Computed values

| Compound | Symmetry | Case | observed | Method | Remark | Highest-frequency Γ mode without LO–TO splitting [cm-1] |
|---|---|---|---|---|---|---|
| D019 WCo3 | P63/mmc | ε = -3% along [0001], all other strain components zero | - | GGA-PBEsol | without LO-TO splitting | 352 |
| tetragonal MoCo | P4/mmm | (001)-plane biaxial strain: +1% | - | PET-OMat-S (machine-learned potential) | without LO-TO splitting | 221 |
| tetragonal Au2ZnSnTe4 | I-42m | - | - | GGA-PBEsol | without LO-TO splitting | 180 |
| orthorhombic MnIrRhSn | Pmmm | - | - | GGA-PBEsol | not the ground state; without LO-TO splitting | 230 |
| orthorhombic Al3BP4 | Amm2 | - | - | GGA-PBEsol | without LO-TO splitting | 598 |
| hexagonal MoN | P63/mmc | (10-10)-plane biaxial strain: +1.2% | - | r²SCAN | without LO-TO splitting | 578 |
| tetragonal Y2PSb | P4/mmm | - | - | LDA | without LO-TO splitting | 228 |
| β-PtO2 | - | -1.5% [001] uniaxial strain | unstrained PtO2 (α, P-3m1): highest zone-centre phonon = 560 cm⁻¹ (Eg, highest of Raman-active modes only, Raman scattering) | SG4 | without LO-TO splitting | 710 |
| Ba2SrAs2 | P-3m1 | +0.75% biaxial strain in the (0001) plane | - | HSE | without LO-TO splitting | 139 |
| InGaAt6 | C2 | - | - | r2SCAN+D3(BJ) | without LO-TO splitting | 158 |
| tetragonal Cu2CrS4 | I-42m | - | - | LDA | without LO-TO splitting | 489 |
| trigonal ZrTi2S3Se3 | P3m1 | - | - | rVV10 | without LO-TO splitting | 325 |
| VCoGe | P63/mmc | -2.4% biaxial strain in the (0001) plane, other dimensions held | - | r²SCAN | without LO-TO splitting | 338 |
| Mn2Fe2PdCo | P2/m | - | - | MACE-MPA-0 (machine-learned potential) | without LO-TO splitting | 227 |
| hexagonal FeB | P-6m2 | - | - | HSE | without LO-TO splitting | 648 |
| monoclinic Cu2VTeS3 | Cm | - | - | rVV10 | without LO-TO splitting | 446 |